Simulation summary

r2SCAN run on ordered In0.5Al0.5N (Pna21, #33) finished: rms atomic displacement of indium per Cartesian direction at 0 K = 0.033 Å, rms atomic displacement of aluminum per Cartesian direction at 0 K = 0.042 Å, rms atomic displacement of nitrogen per Cartesian direction at 0 K = 0.050 Å
r2SCAN run on Ge1 Zr3 (P42/n, #86) finished: rms atomic displacement of zirconium per Cartesian direction at 0 K = 0.038 Å, rms atomic displacement of germanium per Cartesian direction at 0 K = 0.038 Å
r2SCAN run on Sr2Re6S11 (R-3c) finished: rms atomic displacement of strontium per Cartesian direction at 0 K = 0.051 Å, rms atomic displacement of rhenium per Cartesian direction at 0 K = 0.026 Å, rms atomic displacement of sulfur per Cartesian direction at 0 K = 0.048 Å
r2SCAN run on YPS4 (I41/acd) finished: rms atomic displacement of yttrium per Cartesian direction at 0 K = 0.043 Å, rms atomic displacement of phosphorus per Cartesian direction at 0 K = 0.047 Å, rms atomic displacement of sulfur per Cartesian direction at 0 K = 0.056 Å
r2SCAN run on tetragonal sodium tetrahydridoborate (P42/nmc, #137) finished: rms atomic displacement of sodium per Cartesian direction at 0 K = 0.081 Å, rms atomic displacement of boron per Cartesian direction at 0 K = 0.083 Å, rms atomic displacement of hydrogen per Cartesian direction at 0 K = 0.162 Å
r2SCAN+rVV10 run on Ca3TeSe2 (P-3m1) finished: rms atomic displacement of calcium per Cartesian direction at 0 K = 0.052 Å, rms atomic displacement of tellurium per Cartesian direction at 0 K = 0.039 Å, rms atomic displacement of selenium per Cartesian direction at 0 K = 0.044 Å
r2SCAN run on Mg2NiCr3S8 (R-3m) finished: rms atomic displacement of magnesium per Cartesian direction at 0 K = 0.057 Å, rms atomic displacement of nickel per Cartesian direction at 0 K = 0.041 Å, rms atomic displacement of chromium per Cartesian direction at 0 K = 0.042 Å, rms atomic displacement of sulfur per Cartesian direction at 0 K = 0.051 Å
r2SCAN+rVV10 run on γ-germanium(II) selenide (P63mc, #186) finished: rms atomic displacement of germanium per Cartesian direction at 0 K = 0.047 Å, rms atomic displacement of selenium per Cartesian direction at 0 K = 0.045 Å
r2SCAN+U run on dwornikite (NiSO4·H2O) finished: rms atomic displacement of nickel per Cartesian direction at 0 K = 0.041 Å, rms atomic displacement of hydrogen per Cartesian direction at 0 K = 0.130 Å, rms atomic displacement of sulfur per Cartesian direction at 0 K = 0.040 Å, rms atomic displacement of oxygen per Cartesian direction at 0 K = 0.060 Å
r2SCAN run on Cr1 Ga1 S3 (Pnma, #62) finished: rms atomic displacement of gallium per Cartesian direction at 0 K = 0.044 Å, rms atomic displacement of chromium per Cartesian direction at 0 K = 0.042 Å, rms atomic displacement of sulfur per Cartesian direction at 0 K = 0.050 Å
r2SCAN run on Ir1 Si1 Ti1 (Pnma, #62) finished: rms atomic displacement of titanium per Cartesian direction at 0 K = 0.044 Å, rms atomic displacement of iridium per Cartesian direction at 0 K = 0.028 Å, rms atomic displacement of silicon per Cartesian direction at 0 K = 0.044 Å
r2SCAN+rVV10 run on Ca3AsCl3 (Pm-3m) finished: rms atomic displacement of calcium per Cartesian direction at 0 K = 0.053 Å, rms atomic displacement of arsenic per Cartesian direction at 0 K = 0.041 Å, rms atomic displacement of chlorine per Cartesian direction at 0 K = 0.066 Å
r2SCAN+rVV10 run on Ag1 Se1 Sr1 Te2 Y1 (Cmcm, #63) finished: rms atomic displacement of silver per Cartesian direction at 0 K = 0.047 Å, rms atomic displacement of strontium per Cartesian direction at 0 K = 0.048 Å, rms atomic displacement of yttrium per Cartesian direction at 0 K = 0.042 Å, rms atomic displacement of tellurium per Cartesian direction at 0 K = 0.039 Å, rms atomic displacement of selenium per Cartesian direction at 0 K = 0.043 Å
r2SCAN run on Cu1 Gd1 O3 (R-3c, #167) finished: rms atomic displacement of gadolinium per Cartesian direction at 0 K = 0.034 Å, rms atomic displacement of copper per Cartesian direction at 0 K = 0.034 Å, rms atomic displacement of oxygen per Cartesian direction at 0 K = 0.061 Å
r2SCAN run on Cu2 S3 Ti1 (C2/m, #12) finished: rms atomic displacement of copper per Cartesian direction at 0 K = 0.052 Å, rms atomic displacement of titanium per Cartesian direction at 0 K = 0.045 Å, rms atomic displacement of sulfur per Cartesian direction at 0 K = 0.049 Å
r2SCAN+U run on Co1 Mg1 O6 Sr3 (C2/c, #15) finished: rms atomic displacement of strontium per Cartesian direction at 0 K = 0.037 Å, rms atomic displacement of magnesium per Cartesian direction at 0 K = 0.050 Å, rms atomic displacement of cobalt per Cartesian direction at 0 K = 0.033 Å, rms atomic displacement of oxygen per Cartesian direction at 0 K = 0.056 Å